[DFT-r2SCAN] HfMn4In (No. 216): In 5p PDOS per atom integrated over occupied states = 2.8, occupied In 5p band center relative to the Fermi level = -3.31 eV
[DFT-r2SCAN] rock-salt hafnium nitride: Hf 5d PDOS per atom integrated over occupied states = 2.4, occupied Hf 5d band center relative to the Fermi level = -4.78 eV, N 2p PDOS per atom integrated over occupied states = 4.1, occupied N 2p band center relative to the Fermi level = -5.98 eV
[r2SCAN+rVV10] K2Sb2TeSe3 (No. 1): K 3p PDOS per atom integrated over occupied states = 6.0, occupied K 3p band centre relative to the VBM = -13.36 eV, Sb 5s PDOS per atom integrated over occupied states = 1.8, occupied Sb 5s band centre relative to the VBM = -8.40 eV, Sb 5p PDOS per atom integrated over occupied states = 2.6, Te 5s PDOS per atom integrated over occupied states = 1.8
[DFT-r2SCAN] La2Au4InGa3 (P-4m2): La 5d PDOS per atom integrated over occupied states = 2.1, occupied La 5d band center relative to the Fermi level = -2.38 eV, La 4f PDOS per atom integrated over occupied states = 0.2, occupied La 4f band center relative to the Fermi level = -1.88 eV, Au 5d PDOS per atom integrated over occupied states = 9.5, occupied Au 5d band center relative to the Fermi level = -5.06 eV